DFT results

Ag1 In1 Pt1 Sc1 (space group F-43m) by HSE06 (remark: doubtful: it includes the strain energy of another functional's geometry) => formation enthalpy -0.76 eV/atom
Hf1 Sb1 Ti2, film, in (001) orientation,, thickness ≈ 8 Å, indices referred to the ordered cell by HSE06 => electronic density of states near the Fermi level (within about 0.2 eV) 0.809 states/eV per atom
O5 Sr2 Zn3, film, in (010) orientation,, thickness ≈ 8 Å, indices referred to the ordered cell by PBEsol => ionisation energy 4.44 eV
La2Pt5Zn5 (space group Pmmm) by LDA (VWN) => electronic density of states near the Fermi level (within about 0.4 eV) 0.469 states/eV per atom